{"compound": "underdense amorphous InGaZnO4 of density 5.24 g/cm³", "system": "Zn atom (neighbours O at 1.87, 1.96 and 2.06 Å; H at 1.65 Å; nearest metal Ga at 2.76 Å; 1.65 Å from the defect) at an O vacancy holding one H (charge +1; as H on metal; the missing O was bonded to 2 In and 2 Zn; nearest metals Zn at 1.7 Å, In at 2.3 Å, Zn at 2.4 Å, In at 2.8 Å and Zn at 4.3 Å)", "method": "r2SCAN", "remark": "not checked against measurements; a learned potential made the glass; includes a lasting rearrangement of the glass; without the cell's charged background, about 0.2 eV higher per unit of positive charge; with the core hole its sign may differ", "Zn 1s binding energy shift without final-state effects, relative to the Zn average in the defect-free film [eV]": 0.75, "initial-state zinc 1s core-electron binding energy minus that of the same atom without the defect [eV]": -0.05}